V2O5 [P21] was studied in r2SCAN, where its crystal density equals 3.26 g/cm³, its energy relative to the most stable decomposition products equals 50 meV/atom and its atomization energy per atom equals 5.79 eV per atom. In experiments on V2O5 (Pmmn), the density is 3.4 g/cm³ (given as relative density) and the cohesive energy is 5.68 eV per atom (atomization enthalpy at 298 K, from measured heats, thermochemical cycle). Within HSE06, Ba2PtO2 [I4/m, no. 87] (spin polarization neglected) is found to have a crystal density of 7.97 g/cm³. Within r2SCAN, MnB3 [C2/m, no. 12] is found to have a crystal density of 4.89 g/cm³, an energy relative to the most stable decomposition products of 35 meV/atom, an atomization energy per atom of 5.69 eV per atom and a Fermi-level density of states of 0.18 per eV per atom. Within r2SCAN, ScVGe [I4/mmm, no. 139] is found to have a crystal density of 5.48 g/cm³, an atomization energy per atom of 4.85 eV per atom and a Fermi-level density of states of 0.643 per eV per atom. Within r2SCAN+rVV10, FeN3O3Cl [P63mc] is found to have a crystal density of 2.37 g/cm³, an energy relative to the most stable decomposition products of 342 meV/atom and an atomization energy per atom of 3.96 eV per atom. half-Heusler TiCoSb was studied in PBE, where its crystal density equals 7.42 g/cm³, its energy relative to the most stable decomposition products equals -301 meV/atom and its atomization energy per atom equals 4.99 eV per atom. Ba2CuO2(OH)2 [P2_1/m, no. 11] was studied in r2SCAN, where its crystal density equals 4.97 g/cm³, its energy relative to the most stable decomposition products equals 32 meV/atom and its atomization energy per atom equals 4.54 eV per atom. Ce2Sn9As9 [R-3m, no. 166] was studied in PBE, where its crystal density equals 6.41 g/cm³, its energy relative to the most stable decomposition products equals 42 meV/atom, its atomization energy per atom equals 3.51 eV per atom and its Fermi-level density of states equals 0.93 per eV per atom.